Calculated properties

formula	space group	theory	result
ScMo2Al4	I4/mmm	DFT-PBEsol	elastic constant C33 313.4 GPa; elastic constant C44 78.45 GPa; Poisson's ratio (Voigt–Reuss–Hill average) 0.239; aggregate compressional wave velocity V_P 7.269 km s⁻¹; transverse acoustic velocity v_T in polycrystalline form 4.258 km s⁻¹; elastic Debye temperature θ_D 554.3 K
CaMgCu	P4/nmm	DFT-PBEsol	elastic constant C33 64.06 GPa; elastic constant C44 25.90 GPa; Poisson's ratio (Voigt–Reuss–Hill average) 0.282
SrRh3Zn2	P6/mmm	DFT-HSE06	elastic constant C33 230.9 GPa; elastic constant C44 58.31 GPa; Poisson's ratio (Voigt–Reuss–Hill average) 0.309; aggregate compressional wave velocity V_P 4.788 km s⁻¹; transverse acoustic velocity v_T in polycrystalline form 2.519 km s⁻¹; elastic Debye temperature θ_D 322.9 K
Zr2NiAu3Al2	P3m1	DFT-PBEsol	elastic constant C33 271.2 GPa; elastic constant C44 60.50 GPa; Poisson's ratio (Voigt–Reuss–Hill average) 0.323
Hf2Ta4NbC7	I4mm	DFT-PBEsol	elastic constant C33 712.6 GPa; elastic constant C44 186.0 GPa; Poisson's ratio (Voigt–Reuss–Hill average) 0.210
Cs3Ag3P2	R-3m	DFT-r2SCAN	elastic constant C33 43.13 GPa; elastic constant C44 9.19 GPa; Poisson's ratio (Voigt–Reuss–Hill average) 0.342; aggregate compressional wave velocity V_P 2.572 km s⁻¹; transverse acoustic velocity v_T in polycrystalline form 1.262 km s⁻¹; elastic Debye temperature θ_D 133.0 K
MgTiTa	P4/nmm	vdW-DF3-opt1	elastic constant C33 85.10 GPa; elastic constant C44 62.04 GPa; Poisson's ratio (Voigt–Reuss–Hill average) 0.278
TaNb2VN4	P3m1	DFT-r2SCAN	elastic constant C33 842.1 GPa; elastic constant C44 229.4 GPa; Poisson's ratio (Voigt–Reuss–Hill average) 0.216; aggregate compressional wave velocity V_P 8.274 km s⁻¹; transverse acoustic velocity v_T in polycrystalline form 4.980 km s⁻¹; elastic Debye temperature θ_D 753.5 K
Sc3Pd2Zn3	P-62m	DFT-PBEsol	elastic constant C33 123.3 GPa; elastic constant C44 40.70 GPa; Poisson's ratio (Voigt–Reuss–Hill average) 0.340; aggregate compressional wave velocity V_P 4.678 km s⁻¹; transverse acoustic velocity v_T in polycrystalline form 2.305 km s⁻¹; elastic Debye temperature θ_D 296.4 K
D019 WIr3	-	DFT-r2SCAN	elastic constant C33 725.6 GPa; elastic constant C44 184.8 GPa; Poisson's ratio (Voigt–Reuss–Hill average) 0.265; aggregate compressional wave velocity V_P 5.513 km s⁻¹; transverse acoustic velocity v_T in polycrystalline form 3.116 km s⁻¹; elastic Debye temperature θ_D 423.7 K
V4InC2As	P-6m2	DFT-PBEsol	elastic constant C33 319.3 GPa; elastic constant C44 141.1 GPa; Poisson's ratio (Voigt–Reuss–Hill average) 0.239; aggregate compressional wave velocity V_P 7.018 km s⁻¹; transverse acoustic velocity v_T in polycrystalline form 4.109 km s⁻¹; elastic Debye temperature θ_D 588.5 K
Zr2Ni2Au	P4/mbm	DFT-PBEsol	elastic constant C33 229.9 GPa; elastic constant C44 72.21 GPa; Poisson's ratio (Voigt–Reuss–Hill average) 0.314; aggregate compressional wave velocity V_P 5.017 km s⁻¹; transverse acoustic velocity v_T in polycrystalline form 2.611 km s⁻¹; elastic Debye temperature θ_D 346.0 K